Computed values

Crystal, Symmetry, Case, Method, Remark, Result
α-cristobalite SiO2(101) with 4.9 single silanols per nm², -, "band of the bend of SH bonded to Mo (one mode per cell) at the reacting site after the step O-MoCl4* + H2S → O-MoCl3(SH)* + HCl (earlier: MoCl5 binds at O-H and loses Cl as HCl), 1.6 nm² cell", r2SCAN+rVV10, such values missed their lab check in r2SCAN+rVV10; the product may have lower forms, harmonic wavenumber 722 cm-1; harmonic wavenumber with D in place of H 523 cm-1
"monoclinic HfO2(001) after amination, bearing bridging NH2 at 3.8 nm⁻² and bridging OH at 3.8 nm⁻²", -, "band of the Hf-Cl stretch of Cl bonded to Hf (the higher in wavenumber of 2 such; one mode per cell) at the reacting site after the step N-H* + HfCl4 → N-HfCl3* + HCl, simulation cell of 1.1 nm²", DFT-PBEsol, such values missed their lab check in r2SCAN+rVV10; the product may have lower forms, harmonic wavenumber 358 cm-1
pristine Mo(110) slab, -, "band of the umbrella of CH3 bonded to Mo and Si (mixed with the antisymmetric deformation of CH3 bonded to Mo and Si; 3 modes per cell) at the reacting site after the step SiMe3(NMe2) → SiMe3* + NMe2*, simulation cell of 1.1 nm²", DFT-PBEsol, such values missed their lab check in r2SCAN+rVV10; the product may have lower forms, harmonic wavenumber (intensity-weighted mean) 1281 cm-1
α-GaN, -, "boron–beryllium defect pair (B_Ga–Be_i), charge 0, C1 but nearly Cs symmetry, local vibrational mode: the highest of 13, mainly a stretch of N-B", RPBE at r2SCAN's lattice, -, harmonic wavenumber 1180 cm-1
otherwise clean Si(001)-2×1, -, "band of the rock of SiH2 bonded to two Ge (one mode per cell) at the reacting site before the step SiH2* → SiH* + H* (bridging neighbouring atoms of two dimers in one row (Ge and Ge)), 2.4 nm² cell", DFT-PBEsol, -, harmonic wavenumber 372 cm-1
bare W(110), -, "band of the skeletal bend at C bonded to O, Ru and two W (mixed with the symmetric Ru-C stretch of CH2 bonded to C and Ru; 2 modes per cell) at the reacting site after the step Ru(dmbd)(CO)3 → Ru(dmbd)(CO)2* + CO* (dmbd = 2,3-dimethylbutadiene), 1.1 nm² cell", r2SCAN+rVV10, such values missed their lab check in r2SCAN+rVV10; the product may have lower forms, harmonic wavenumber (intensity-weighted mean) 375 cm-1; harmonic wavenumber with D in place of H 367 cm-1
β-phase Si3N4 (0001) surface with areal densities of 6.0 NH2/nm² and 6.0 NH/nm², -, "band of the bend of NH bonded to two Si (one mode per cell) at the reacting site after the step N-H* + SiPh(OMe)3 → N-SiPh(OMe)2* + MeOH, simulation cell of 1.5 nm²", r2SCAN+rVV10, such values missed their lab check in r2SCAN+rVV10; the product may have lower forms, harmonic wavenumber 1237 cm-1
clean Ge(001)-2×1, -, "band of the twist of SiH2 bonded to C and Ge (mixed with the rock of CH3 bonded to Si; one mode per cell) at the reacting site after the step SiH3CH3(g) → SiH2CH3* + H* (at the two atoms of one dimer (bare Ge and bare Ge)), 2.6 nm² cell", DFT-PBEsol, the product may have lower forms, harmonic wavenumber 568 cm-1
B4 ZnO, -, "nitrogen–tin defect pair (N_O–Sn_Zn), charge +1, Cs symmetry, local vibrational mode: the only one found about its light atoms, mainly a stretch of Sn-N", HSE06 at r2SCAN's lattice, "its lab check passed, but had no case like this", harmonic wavenumber 744 cm-1
pristine Ru(0001) slab, -, "gain peak (mostly the C-H stretch of CH3 bonded to N; the 2nd highest in wavenumber of 4 such) in the infrared difference spectrum (after less before, reacting groups only, field normal to the surface, 20 cm-1 line width) of the step Ta(NMe2)5 → Ta(NMe2)4* + NMe2*, simulation cell of 1.0 nm²", r2SCAN+rVV10, such values missed their lab check in r2SCAN+rVV10; the product may have lower forms, harmonic wavenumber 3020 cm-1
zinc-blende GaAs, F-43m, "boron–zinc defect pair (B_Ga–Zn_Ga), charge -1, Cs symmetry, local vibrational mode: the 3rd highest of 3", DFT (r2SCAN), -, "harmonic wavenumber 477 cm-1; harmonic wavenumber (64-site cell, one k-point) 467 cm-1; harmonic wavenumber (¹⁰B in place of ¹¹B at the defect's B) 498 cm-1"
a-InGaZnO4 with 6.9 surface OH sites per nm², -, "band of the scissor of SiH2 bonded to N and O (one mode per cell) at the reacting site before the step O-H* + O-SiH2(NHtBu)* → (O)2SiH2* + tBuNH2 (earlier: SiH2(NHtBu)2 binds at O-H and loses NHtBu as tBuNH2), simulation cell of 1.2 nm²", rev-vdW-DF2, "such values missed their lab check in r2SCAN+rVV10; one small patch, and a learned potential made the glass", harmonic wavenumber 921 cm-1
hydroxyl-terminated α-Al2O3(0001) (15.3 μ-OH/nm²), -, "band of the O-H stretch of hydrogen-bonded OH bonded to two Al (the higher in wavenumber of 2 such; one mode per cell) at the reacting site before the step O-SiMe3* + AlMe3 → O-AlMe2* + SiMe4 (earlier: SiMe3(NMe2) binds at O-H and loses NMe2 as HNMe2), simulation cell of 1.4 nm²", r2SCAN+rVV10, such values missed their lab check in r2SCAN+rVV10, harmonic wavenumber 3861 cm-1; harmonic wavenumber with D in place of H 2809 cm-1
pristine Al(111) slab, -, "band of the rock of CH3 bonded to N (the highest in wavenumber of 4 such; one mode per cell) at the reacting site after the step SiMe3(NMe2) → SiMe3* + NMe2*, simulation cell of 1.1 nm²", rev-vdW-DF2, such values missed their lab check in r2SCAN+rVV10; the product may have lower forms, harmonic wavenumber 1226 cm-1
zinc-blende InP, F-43m, "cadmium–hydrogen defect pair (Cd_In–H_i), charge 0, C3v symmetry, further mode above the host's phonon bands: the 2nd highest of 2, largest on a P with 1 Cd and 3 In as neighbours", DFT (r2SCAN), -, harmonic wavenumber 352 cm-1
rhombohedral LaAlO3, R-3c, "hafnium–nitrogen defect pair (Hf_Al–N_O), charge +2, C1 symmetry, local vibrational mode: the only one found about its light atoms", DFT (r2SCAN), "its lab check passed, but had no case like this", harmonic wavenumber 906 cm-1; harmonic wavenumber (¹⁵N in place of ¹⁴N at the defect's N) 891 cm-1